Computed values

[r2SCAN] beta-NaFeO2-type GeN2Zn, elements: metals: ΔE for the lowest-energy site swap of two unlike atoms = 1.96 eV
[r2SCAN] Co5Ga4Mn (P4/mmm): ΔE for the lowest-energy site swap of two unlike atoms = 0.06 eV